formerly bare NbN(100) after exchanging 1.3 N per nm² for Cl at 3 Cl per N, surface unit cell of 0.78 nm²
functional: r²SCAN+rVV10
remark: from a provisional projection
initial mean ICOHP of intact Nb–N backbonds, surface Nb later bonded to 1 added Cl: -3.77 eV
mean ICOHP of the intact Nb–N back bonds after modification, for surface Nb bonded to 1 added Cl: -3.62 eV

clean ZrN(100) surface after uptake of 19.1 F atoms/nm², surface unit cell of 0.84 nm²
functional: r²SCAN+rVV10
remark: a rebuilt layer, which a real surface needn't reach; from a provisional projection; the slab may be too thin
initial mean ICOHP of intact Zr–N backbonds, surface Zr later bonded to 2 added F: -3.64 eV
mean ICOHP of the intact Zr–N back bonds after modification, for surface Zr bonded to 2 added F: -3.77 eV